DFT results

DSH run on CClN (I4mm, tetragonal) finished: calculated energy gap = 9.76 eV
MS0 run on C2As2F12N2Te4 (P21/c) finished: calculated energy gap = 1.72 eV
PBEsol+DMFT run on PbPdPt2O6 (Cmmm) finished: calculated energy gap = 0.00 eV
HSE06+D3(BJ) run on C12H16CdN2O8 (C2/m, monoclinic), under 1.5 GPa finished: calculated energy gap = 4.80 eV
DFT-HSE06 run on AuBa2BrO2 (R-3m, rhombohedral) finished: calculated energy gap = 3.60 eV
r2SCAN+D3(BJ) run on nickel disulphide (NiS2) (P-3m1, trigonal) finished: calculated energy gap = 0.00 eV; vs measured: NiS2 (vaesite, Pa-3): band gap 0.27 eV (300 K, approximate value)
r2SCAN+D3(BJ) run on tetraiodogermane (GeI4) (C2/c, monoclinic) finished: calculated energy gap = 1.98 eV
DFT-HSE06 run on lanthanum silver sulfide La5AgS8 (I-4, tetragonal) finished: calculated energy gap = 2.34 eV